First-principles data

Formula  Space group  Functional  Remark  Result
BaCaPBr  R-3m  DFT-r2SCAN  doubtful  hole effective mass (harmonic mean over directions) 7.691 m_e
CsSbS2  R3m  DFT-r2SCAN  -  hole effective mass (harmonic mean over directions) 1.566 m_e
CaGeTeSe  P2/m  LDA (VWN)  -  hole effective mass (harmonic mean over directions) 0.522 m_e
MgHgSn2P4  I-4  WC  -  hole effective mass (harmonic mean over directions) 0.131 m_e
CaInAlCl6  P312  DFT-PBEsol  doubtful  hole effective mass (harmonic mean over directions) 0.747 m_e
NaAlSnO4  I-4  HSEsol  doubtful  hole effective mass (harmonic mean over directions) 4.304 m_e
Mg8SeTe7  P3m1  DFT-PBEsol  -  hole effective mass (harmonic mean over directions) 0.596 m_e
Al5Bi2AsSe3  Pmm2  MS1  -  hole effective mass (harmonic mean over directions) 0.259 m_e; enthalpy of mixing ΔH_mix from the Pmm2 end members Al5As3Se3 and Al5Bi3Se3 17.89 meV/atom
NaAgTiF6  P312  r2SCAN+D3(BJ)-ATM  doubtful  hole effective mass (harmonic mean over directions) 8.236 m_e
BaMgO2  P4/nmm  DFT (LDA)  doubtful  hole effective mass (harmonic mean over directions) 1.448 m_e
RbK3Na2As2  P3m1  vdW-DF-cx  doubtful: the gap is so narrow that the bands may be inverted  hole effective mass (harmonic mean over directions) 0.840 m_e
CsPbBiI6  P312  PBEsol+D3(BJ)  -  hole effective mass (harmonic mean over directions) 7.714 m_e
GaPS2Se2  C2  DFT-r2SCAN  -  hole effective mass (harmonic mean over directions) 0.770 m_e
Cs3AuBr2  I4/mmm  DFT-r2SCAN  -  hole effective mass (harmonic mean over directions) 0.982 m_e
MgLaCuP2  P3m1  OFR2  -  hole effective mass (harmonic mean over directions) 0.416 m_e
LaSi2NbO8  I-4m2  DFT (LDA)  doubtful  hole effective mass (harmonic mean over directions) 1.172 m_e